HSE06 hybrid DFT run on cubic aluminum antimonide, gold interstitial (Auᵢ) finished: nearest-neighbour Au–Al distance, charge state +1 = 2.60 Å, nearest-neighbour Au–Al distance, charge state -1 = 2.59 Å